Computed values

Calculations on Pd5BaGe3 [Cmcm, #63] with DFT-r2SCAN yield a 400–700 nm absorption cross section per volume of a sphere in water in the small-particle limit of 21 μm²/μm³ and a 700–1350 nm absorption cross section per volume of a sphere in water in the small-particle limit of 5.4 μm²/μm³. Calculations on Sn4Ni15Hf [P4/mmm, #123] with DFT-r2SCAN yield a 400–700 nm absorption cross section per volume of a sphere in water in the small-particle limit of 18 μm²/μm³ and a 700–1350 nm absorption cross section per volume of a sphere in water in the small-particle limit of 2.9 μm²/μm³.